Calculated properties

Task: estimate the HSE06 hybrid DFT result for substitutional Co on the vanadium site in A15 V$_{3}$Pt (on 1 of 24 sublattice sites).
Answer: substitutional energy 1.43 eV

Q: What does PET-OMAD-S (machine-learned potential) give for substitutional Zn on the In site (site 1 of 4) in triclinic In$_{2}$AlAs$_{3}$ in P1 (on 1 of 12 sublattice sites)?
A: The substitutional energy is 0.26 eV.

Q: What does r²SCAN+rVV10 give for substitutional Cl on the Se site in monoclinic RbFeSe$_{2}$ in C2/c (on 1 of 16 sublattice sites) (remark: doubtful: it includes the strain energy of another functional's geometry)?
A: The substitutional energy is -0.61 eV.

Q: What does r2SCAN meta-GGA give for substitutional Ti on the Y site (site 1 of 3) in triclinic Y$_{6}$NiI$_{10}$ in P$\bar{1}$ (on 1 of 12 sublattice sites)?
A: The substitutional energy is 1.86 eV.

Q: What does DFT-LDA give for Si substituting for As in Ag2ZnAsS4 in I-4 (1 in 4) (remark: doubtful: it includes the strain energy of another functional's geometry)?
A: The substitutional energy is -2.31 eV.

Q: What does DFT-LDA give for Pb on a lattice site in hexagonal close-packed Al (on 1 of 48 sublattice sites) (remark: doubtful: it includes the strain energy of another functional's geometry)?
A: The substitutional energy is 1.41 eV.

Q: What does r²SCAN+D3(BJ) give for substitutional Ga on the B site (site 5 of 5) in orthorhombic MgB$_{7}$ in Imma (on 1 of 56 sublattice sites)?
A: The substitutional energy is 3.01 eV.

Task: estimate the rVV10 result for substitutional Pt on the Pd site in cubic Ti$_{6}$PdIn in Pm$\bar{3}$ (on 1 of 4 sublattice sites).
Answer: substitutional energy -1.17 eV

Q: What does r²SCAN+rVV10 give for Cu substituting for W (4-fold site) in La2W3O12 in C2/c (1 in 6)?
A: The substitutional energy is 12.19 eV.

Task: estimate the PET-OMat-S (machine-learned potential) result for substitutional Ir on the Co site in tetragonal Y$_{2}$Ru$_{3}$CoSi$_{4}$ in P$\bar{4}$m2 (on 1 of 4 sublattice sites).
Answer: substitutional energy -0.96 eV

Q: What does HSE06 hybrid DFT give for P substituting for Se in Y4AsSe3 in Pm-3m (1 in 12) (remark: doubtful)?
A: The substitutional energy is -0.32 eV.

Q: What does PET-OMat-S (machine-learned potential) give for substitutional Re on the Bi site (6-fold site) in triclinic BiO$_{2}$ in P$\bar{1}$ (on 1 of 12 sublattice sites)?
A: The substitutional energy is -3.77 eV.